| Crystal | Functional | C-H distance to the leaving ligand in the reactant [Å] | Total Wiberg-Mayer bond order to the leaving ligand | Relaxed force constant of the bond that breaks [N/m] | Bader charge on the leaving ligand in the reactant [e] | Electronic dissociation energy to unrelaxed fragments [kJ/mol] |
|---|---|---|---|---|---|---|
| gas-phase reaction CHBr3 → CBr3 + H | PBE0-D3(BJ) | 1.082 | 0.91 | 560 | 0.13 | 417 |